Computed values

- H/Si(100)-(2×1) with one H at each end of every dimer, reaction Si-H* + AlMe2Cl → Si-AlMeCl* + CH4 (ligand exchange on a hydrogen-ended surface), in-plane supercell area of 1.18 nm²: transition-state theory on HSE06-D3(BJ)//r²SCAN+rVV10 (remark: not checked against measurements) log10 of the reaction rate per free site (s⁻¹) from the gas phase at 1 Torr and 100 °C -6.2, log10 of the reaction rate per free site (s⁻¹) from the gas phase at 1 Torr and 200 °C -4.8, log10 of the reaction rate per free site (s⁻¹) from the gas phase at 1 Torr and 300 °C -3.9, log10 of the reaction rate per free site (s⁻¹) from the gas phase at 1 Torr and 400 °C -3.2, log10 of the first-order rate constant in s⁻¹ for barrier crossing from the adsorbed state at 100 °C -3.5, log10 of the first-order rate constant in s⁻¹ for barrier crossing from the adsorbed state at 200 °C -0.2
- α-cristobalite SiO2(101) with 4.9 Si-H per nm², etch step (*O)3SiH + HF(g) → (*O)3SiF + H2(g) (HF replacing H), simulation cell of 1.63 nm²: transition-state theory on rev-vdW-DF2//r²SCAN+rVV10 (remark: r2SCAN+rVV10 missed its lab check on barriers) log10 of the reaction rate per free site in s⁻¹ from the gas phase at 1 Torr and 25 °C -16.6, log10 of the reaction rate per free site in s⁻¹ from the gas phase at 1 Torr and 250 °C -8.2, log10 of the reaction rate per free site in s⁻¹ from the gas phase at 1 Torr and 600 °C -3.7, base-10 logarithm of the first-order rate constant in s⁻¹ for reaction of the adsorbed reactant at 25 °C -11.5, base-10 logarithm of the first-order rate constant in s⁻¹ for reaction of the adsorbed reactant at 250 °C -1.3, base-10 logarithm of the first-order rate constant in s⁻¹ for reaction of the adsorbed reactant at 600 °C 4.0
- Si(001) surface with a 2×1 surface unit cell and H termination, reaction SiHCl3(g) + H* → SiHCl2* + HCl(g) (exchange with a surface group; the two bonds swap partners) at a surface Ge atom next to Ge, A = 2.36 nm² per surface cell: transition-state theory on r²SCAN+rVV10 (remark: not checked against measurements) log10 of the reaction rate per free site in s⁻¹ from the gas at 1 Torr and 400 °C -9.5, log10 of the reaction rate per free site in s⁻¹ from the gas at 1 Torr and 600 °C -6.7, log10 of the reaction rate per free site in s⁻¹ from the gas at 1 Torr and 800 °C -4.9, log10 of the reaction rate per free site in s⁻¹ from the gas at 1 Torr and 1000 °C -3.7, log₁₀ of the first-order rate constant for reaction from the adsorbed state, in s⁻¹, at 400 °C -0.3, log₁₀ of the first-order rate constant for reaction from the adsorbed state, in s⁻¹, at 600 °C 2.7
- Ge(111) with a monolayer of H (one on each outermost Ge atom), etch step (*Ge)3Ge(OH) + HF(g) → (*Ge)2GeF(OH) + *GeH (HF breaking the Ge-Ge back bond), simulation cell of 1.25 nm²: transition-state theory on r²SCAN+rVV10 (remark: this method missed its lab check on barriers; a structure isn't fully relaxed) log10 of the reaction rate per free site in s⁻¹ from the gas phase at 1 Torr and 25 °C -21.7, log10 of the reaction rate per free site in s⁻¹ from the gas phase at 1 Torr and 250 °C -11.1, log10 of the reaction rate per free site in s⁻¹ from the gas phase at 1 Torr and 600 °C -5.3